Simulation summary

Si-O bond breaking by H2O, with assistance from H3PO4, in the water-solvated SiH2(GeH3)-OH cluster model of SiGe, explicit solvation by 3 further H2O, 1 mol dm⁻³ etchant, by an associative mechanism by PBE0-D3(BJ)/SMD//B3LYP-D4 (remark: this method missed its lab check; in ωB97M-V/SMD it lies below a neighboring minimum, so is no barrier from that side) → relative Gibbs energy of TS1 (Si-O bond forming and H transfer, 25 °C, separated reactants taken as zero) 43.4 kJ mol⁻¹, relative Gibbs energy of TS2 (Si-O cleavage and H transfer, 25 °C, separated reactants = 0) 52.6 kJ mol⁻¹
V at the coincidence interface of Mo(110) with Ti-terminated TiN(111), one solute atom per 0.98 nm², matched at 14:13 surface cells, rotated by 0.8°, TiN strained by 0.2% and -2.7% by r²SCAN (remark: not checked against measurements; an idealized interface, with no sites tried inside the TiN) → minimum segregation energy over all sites, relative to a substitutional site in bulk Mo (negative if bound) 0.07 eV
TS of the oxidative addition Rh(CH2CHCH2)(CO)2(g) + N2H4(g) → Rh(CH2CHCH2)(NH2)2(CO)2(g), S = 0 pathway by ωB97X-D3(BJ) (remark: spin-contaminated) → magnitude of the imaginary wavenumber 800 cm^-1, Hirshfeld group charge Q of the atoms originating from the first reactant 0.02 e, magnitude of the summed atomic spin populations of the first reactant 0.39
hydrolysis of the Sc-O bond of Sc(OH)2(H2O)-OSi(OH)3 under acidic conditions with H3O⁺ in aqueous solution (cluster model of a silicate of Sc), reactants plus 3 explicit H2O, etchant conc. 1 M, hydrolysis route by ωB97M-V/SMD//B3LYP-D4 (remark: this method missed its lab check; includes the metal's uptake of water; the metal may hold too few waters; forms with a further bridge, which can be much lower, were left out) → ΔG_RC relative to isolated reactants (T = 25 °C) -82.5 kJ mol⁻¹, Gibbs energy of the activated complex for scandium–oxygen bond rupture minus that of the isolated reactants at 25 °C -23.5 kJ mol⁻¹, free energy of the product complex with respect to the isolated reactants at 25 °C -65.3 kJ mol⁻¹